Simulation summary

r²SCAN predicts that Lu-doped wurtzite GaN with Lu on 33.3% of cation sites ((0001) film at +3% biaxial strain, one quasi-random Ga32Lu16N48 cell, single domain) (remark: the same calculation in r2SCAN+rVV10 missed its lab check) has an effective d33 of a film clamped by its substrate, along the film normal of 13.00 pm/V. r2SCAN+rVV10 predicts that (Zn, Ti)-codoped w-AlN with Zn on 16.7% and Ti on 16.7% of cation sites ((0001) film at +3% biaxial strain, one quasi-random Al32Zn8Ti8N48 cell, single domain) (remark: this method missed its lab check) has an effective d33 of a film clamped by its substrate, along the film normal of 12.51 pm/V. r²SCAN predicts that Gd-doped wurtzite GaN with Gd on 33.3% of cation sites ((0001) film at +3% biaxial strain, one quasi-random Ga32Gd16N48 cell, single domain) (remark: the same calculation in r2SCAN+rVV10 missed its lab check) has an effective d33 of a film clamped by its substrate, along the film normal of 9.62 pm/V. LDA predicts that the noncentrosymmetric orthorhombic Pca2₁ polymorph of HfO2 ((011) film at 0% biaxial strain, single domain, axis 1 the long one and 3 along the polarization as counted from fluorite) (remark: not checked against measurements) has an effective d33 of a film clamped by its substrate, along the film normal of -1.31 pm/V. r²SCAN gives Hf0.5Zr0.5O2 (polar orthorhombic Pca2₁) doped with Gd on 12.5% of the cation sublattice and charge-balanced by vacancies on 3.12% of O sites ((111) film at -2% biaxial strain, one quasi-random Hf14Zr14Gd4O62 cell, single domain, axis 1 the long one and 3 along the polarization as counted from fluorite) (remark: not checked against measurements) an effective d33 of a film clamped by its substrate, along the film normal of -2.94 pm/V. PBEsol predicts that ZrO2 (polar orthorhombic Pca2₁) doped with Gd on 12.5% of the cation sublattice and charge-balanced by vacancies on 3.12% of O sites ((001) film at 0% biaxial strain, one quasi-random Zr28Gd4O62 cell, single domain, axis 1 the long one and 3 along the polarization as counted from fluorite) (remark: not checked against measurements; a more distorted form of the stress-free polar phase is lower) has an effective d33 of a film clamped by its substrate, along the film normal of -2.86 pm/V. LDA predicts that wurtzite-structure ZnO ((0001) film at -2% biaxial strain, single domain) (remark: not checked against measurements; may be wrong, to judge by measurements) has an effective d33 of a film clamped by its substrate, along the film normal of 3.91 pm/V. r2SCAN+rVV10 predicts that wurtzite AlN with In on 33.3% of the cation sites ((0001) film at -2% biaxial strain, one quasi-random Al32In16N48 cell, single domain) (remark: this method missed its lab check) has an effective d33 of a film clamped by its substrate, along the film normal of 2.64 pm/V. PBEsol predicts that wurtzite GaN with La on 16.7% of the cation sites ((0001) film at +2% biaxial strain, one quasi-random Ga40La8N48 cell, single domain) (remark: the same calculation in r2SCAN+rVV10 missed its lab check) has an effective d33 of a film clamped by its substrate, along the film normal of 4.91 pm/V. r²SCAN gives polar orthorhombic (Pca21) HfO2 with Ti on 6.25% of the cation sites ((111) film at -3% biaxial strain, one quasi-random Hf30Ti2O64 cell, single domain, axis 1 the long one and 3 along the polarization as counted from fluorite) (remark: not checked against measurements) an effective d33 of a film clamped by its substrate, along the film normal of -2.81 pm/V. r²SCAN gives wurtzite GaN with Ca on 33.3% of the cation sites and Nb on 16.7% of the cation sites (stress-free, one quasi-random Ga24Ca16Nb8N48 cell, single domain) (remark: the same calculation in r2SCAN+rVV10 missed its lab check; functionals disagree widely) a piezoelectric strain coefficient d33,f of a laterally clamped film, along c of 5.17 pm/V. PBEsol predicts that La,Nb-codoped polar orthorhombic HfO2 (Pca2₁) with 6.25% La and 6.25% Nb on the cation sites ((001) film at -2% biaxial strain, one quasi-random Hf28La2Nb2O64 cell, single domain, axis 1 the long one and 3 along the polarization as counted from fluorite) (remark: not checked against measurements) has an effective d33 of a film clamped by its substrate, along the film normal of -2.33 pm/V.